DFT results

According to PET-OMAD-S+D3(BJ) (machine-learned potential), rhombohedral BaO$_{6}$SSe (R3) (remark: without LO-TO splitting) has a top optical phonon of 1224 cm-1.
According to PET-OMAD-S (machine-learned potential), tetragonal AlP (aluminum monophosphide) (P4$_{2}$/mnm) (+1.5% [001] uniaxial strain) has an energy relative to the unstrained cell of 1.578 meV/atom and a uniaxial stress, positive in tension of 1.672 GPa.
At the vdW-DF2 level, LaCuOTe (P4/nmm) (on the lattice of AcCuOTe) (remark: doubtful: the cell isn't fully relaxed) shows a calculated smallest direct gap of 1.244 eV. When unstrained LaCuOTe (P4/nmm) is measured, the band gap is 2.31 eV (298 K, bulk).
According to DFT (PBEsol), tetragonal ordered In$_{0.5}$Al$_{0.5}$Sb (P$\bar{4}$m2) (+1.6% (001) biaxial strain) has a lowest optical phonon at the zone centre (negative if imaginary) of 39.90 cm⁻¹.
At the r2SCAN meta-GGA level, monoclinic WO3 (P21/c) (remark: doubtful: this method may have relaxed the cell to another structure than the given one) shows a calculated smallest direct gap of 1.988 eV. In experiments on it, the smallest direct gap is 3.5 eV (direct optical gap, photoelectrochemical).
According to MACE-MPA-0 (machine-learned potential), LuAl3O6 (R3) has an energy of formation of -3.26 eV/atom.
According to SevenNet-l3i5+D3(BJ) (machine-learned potential), MgCd3Hg2S6 (P3m1) (+1.6% uniaxial strain along [11-20]) (remark: without LO-TO splitting) has a top optical phonon of 342 cm-1.
According to PET-OMat-S+D3(BJ) (machine-learned potential), rhombohedral ZnSiN$_{2}$ (zinc silicon nitride) (R$\bar{3}$m) (under 8 GPa pressure) has a volume of 8.3 Å³/atom.